Calculated properties

In-doped diamond (Fd-3m) with [In] = 2.8×10²¹ cm⁻³ (1.56 at.% on C sites), periodic dopants in charge state q = 0, undoped lattice parameters from r2SCAN, w/o SOC
functional: LAK on r²SCAN geometries
remark: not checked against measurements; the valence band edge is ill-defined
calculated mean energy of the second-lowest minority-spin in-gap impurity band relative to the VBM: 1.12 eV
calculated bottom of the second-lowest minority-spin impurity band in the gap above the valence band edge: 0.97 eV
calculated top edge of the second-lowest spin-minority impurity band in the band gap relative to the valence band maximum: 1.40 eV
filling of the second-lowest minority-spin impurity band in the gap: 52 %
In character of the second-lowest minority-spin in-gap impurity band: 26 %
contribution of the neighbors of In to the second-lowest minority-spin impurity band in the gap: 36 %